Calculated properties

compound  space group  theory  result
Pt3AsTe  R-3m, no. 166  r2SCAN+D4  bulk modulus 79 GPa
KGaGeAs2  R3m, no. 160  DFT-HSE06  calculated band gap 0.58 eV